{"formula": "Ti2PtNiGe2", "sg": "R3m, no. 160", "xc": "MACE-MPA-0 (machine-learned potential)", "bulk modulus B0 [GPa]": 149}
{"formula": "Ti2SiBiTe2", "sg": "P-4m2, no. 115", "xc": "rVV10", "softest optical mode frequency at q = 0 (negative if unstable) [cm⁻¹]": 60.42}
{"formula": "Ta5W2", "sg": "I4/mmm, no. 139", "xc": "PET-OMAD-S (machine-learned potential)", "bulk modulus B0 [GPa]": 203}
{"formula": "CuAuSn", "sg": "I4/mmm, no. 139", "case": "+3% biaxial strain in the (001) plane", "xc": "r2SCAN+SOC", "DOS near EF (about ±0.2 eV) [states/eV per atom]": 0.321, "mean biaxial stress (tension positive) [GPa]": 2.620}